crystal & symmetry & system & measured & functional & remark & work function [eV] \\
\hline
(001)-oriented VP4 surface & C2/c, monoclinic & thickness t = 5.4 Å & - & HSE & doubtful & 5.26 \\
(11-20)-oriented Bi2SbTe surface & R-3m, rhombohedral & thickness t = 11.5 Å & - & r²SCAN & doubtful & 4.29 \\
La3Ir3Ga2 & Cmcm & (010) surface, 11.8 Å film & - & GGA-PBEsol & - & 3.00 \\
(100)-oriented GaNiLa2Si2 surface & Imm2, orthorhombic & thickness t = 6.2 Å & - & GGA-PBEsol & - & 3.67 \\
(001)-oriented Mo6Nb5Ti surface & Immm, orthorhombic & thickness t = 20.3 Å & - & GGA-PBEsol & - & 4.62 \\
(11-20)-oriented Cu2Pt surface & P-3m1, trigonal & thickness t = 5.3 Å & - & EV93 & - & 4.09 \\
Nb4SiBi2 & I4/mcm & (101) surface, 11.1 Å film & - & rev-vdW-DF2 & - & 4.23 \\
(10-11)-oriented In4Sr2Ba3 surface & P-3m1, trigonal & thickness t = 18.4 Å & - & r2SCAN+D3(BJ)-ATM & - & 2.27 \\
(10-10)-oriented C14 Fe2Hf surface & P6_3/mmc, hexagonal & thickness t = 12.6 Å & - & GGA-PBEsol & - & 3.80 \\
(001)-oriented La2AsSe surface & I4_1/amd, tetragonal & thickness t = 6.1 Å & - & r2SCAN+SOC & doubtful & 2.65 \\
(11-20)-oriented Al6Cu3Mn surface & P3m1, trigonal & thickness t = 4.1 Å & - & GGA-PBEsol & - & 4.50 \\
Ca3La4 & - & (101) film, about 11 Å thick ({771} on the underlying cubic axes), with Sr for the outermost Ca & - & r²SCAN & - & 2.76 \\
(001)-oriented NbYSi surface & I4/mmm, tetragonal & thickness t = 15.5 Å & - & r2SCAN+SOC & - & 2.60 \\
CaNiRuGe2 & I-4m2 & (100) surface, 8.0 Å film & - & optB86b-vdW & - & 4.28 \\
Mn2VNb & - & film with its surfaces parallel to the (110) planes, t ≈ 10 Å, outermost Mn atoms replaced with Re & - & BEEF-vdW & - & 5.04 \\
(10-11)-oriented PdPt2Si4 surface & R-3m, rhombohedral & thickness t = 9.9 Å & - & HISS & - & 5.07 \\
Y4Zn3Sn & R-3m & (10-10) surface, 7.3 Å film & - & HSE & - & 3.33 \\
Pt8Sn & I4/mmm & (001) surface, 7.9 Å film & - & HSE12s & - & 5.37 \\
(11-20)-oriented Y2CaTe3 surface & P-3m1, trigonal & thickness t = 6.5 Å & - & HSE & - & 2.78 \\
(100)-oriented InMgCa surface & P4/nmm, tetragonal & thickness t = 4.4 Å & - & BEEF-vdW & - & 3.46 \\
Au3Ag2CuIn2 & Cm & (010) surface, 7.5 Å film & - & GGA-PBEsol & - & 4.39 \\
(10-11)-oriented AlB2-type VB2 surface & P6/mmm, hexagonal & thickness t = 3.9 Å & VB2 (P6/mmm): work function 3.95 eV (thermionic constant term, thermionic emission) & HSE & - & 4.85 \\
(001)-oriented Sn2Au2Pd surface & C2/c, monoclinic & thickness t = 6.6 Å & - & HSE & - & 4.24 \\
Sr3P2 & P-3m1 & (10-10) surface, 13.2 Å film & - & WC & - & 3.48 \\
(100)-oriented Pb2U surface & Cmmm, orthorhombic & thickness t = 4.5 Å & - & GGA-PBEsol & - & 3.94 \\
(110)-oriented W2NbTa surface & Fm-3m, cubic & thickness t = 11.3 Å & - & HSE & - & 4.86 \\
(0001)-oriented Pb3Ba surface & R-3m, rhombohedral & thickness t = 14.3 Å & - & HSE & - & 3.19 \\
(010)-oriented Ga2Zn3Mg3 surface & Cmcm, orthorhombic & thickness t = 10.2 Å & - & GGA-PBEsol & doubtful & 3.75 \\
Sc4CoPd2Zn & R-3m & (10-10) surface, 6.6 Å film & - & r2SCAN+rVV10 & - & 3.45 \\
PdNiSb & F-43m & (110) surface, 4.1 Å film & - & r²SCAN & - & 4.69 \\
(100)-oriented Hf2ScSi2 surface & P4/mbm, tetragonal & thickness t = 3.5 Å & - & TM & - & 3.64 \\
(0001)-oriented SnAg3 surface & P6_3/mmc, hexagonal & thickness t = 7.1 Å & - & r²SCAN & doubtful: the k-mesh, or the interpolation on it, may be too coarse & 4.47 \\